Simulation summary

Cu2Ga2SeTe3 (Cm)
functional: PBEsol+D3(BJ)
remark: doubtful: it includes the strain energy of another functional's geometry
formation energy per atom: -0.18 eV atom⁻¹

K₂O₃Ti (Cmcm), Hf replacing Ti, 1 in 6
functional: r2SCAN
remark: doubtful: two programs disagree under PBEsol
substitution energy E_sub: -0.24 eV

Ge₄PbSi₁₀Sn (Amm2)
functional: mBJ
remark: doubtful
CBM effective mass: 0.26 m0

In₂LaYZn₂(11-20) surface (P-3m1), 7.0 Å film
functional: r2SCAN
E_surf: 1.19 J/m2